First-principles data

* iridium cluster containing 2 atoms, supported on ruthenium(0001), no reaction with the surface: GGA-PBEsol (remark: the same calculation in r2SCAN+rVV10 missed its lab check) energy of the heaped or upright form less the flat-lying form 3.17 eV
* rhodium cluster (n = 6) on a bare monoclinic-phase HfO2(-111) substrate, no reaction with the surface: r2SCAN+rVV10 (remark: this method missed its lab check) energy of the heaped or upright form less the flat-lying form -1.11 eV
* Ir_2 cluster on monolayer WS2, no reaction with the surface: rev-vdW-DF2 (remark: the same calculation in r2SCAN+rVV10 missed its lab check; rests on an intact structure that is metastable against reacting with the surface; the flat form isn't level) energy of the heaped or upright form less the flat-lying form 0.04 eV
* a 6-atom Au cluster on bare GaN(10-10), unreacted with the surface: GGA-PBEsol (remark: the same calculation in r2SCAN+rVV10 missed its lab check; a larger cell may hold a lower, longer shape) energy of the heaped or upright form less the flat-lying form -0.24 eV
* Cu_4 on unpassivated Si(100) p(2×2) (buckled-dimer reconstruction), no reaction with the surface: rev-vdW-DF2 (remark: the same calculation in r2SCAN+rVV10 missed its lab check; an atom lies within the surface) energy of the heaped or upright form less the flat-lying form 0.34 eV
* Pd_3/α-Al2O3(0001) (clean surface), no reaction with the surface: r2SCAN+rVV10 (remark: this method missed its lab check; the heaped form may be barely stable, or a saddle; the flat form isn't level) energy of the heaped or upright form less the flat-lying form 0.57 eV
* a 5-atom W cluster on bare wurtzite ZnO(10-10), unreacted with the surface: GGA-PBEsol (remark: the same calculation in r2SCAN+rVV10 missed its lab check; a larger cell may hold a lower, longer shape; rests on an intact structure that is metastable against reacting with the surface; the flat form isn't level) energy of the heaped or upright form less the flat-lying form -1.46 eV
* a 2-atom W cluster on TiN(111), with a full layer of O in the places of the next N, unreacted with the surface: GGA-PBEsol (remark: the same calculation in r2SCAN+rVV10 missed its lab check; rests on an intact structure that is metastable against reacting with the surface; an idealized termination) energy of the heaped or upright form less the flat-lying form 0.77 eV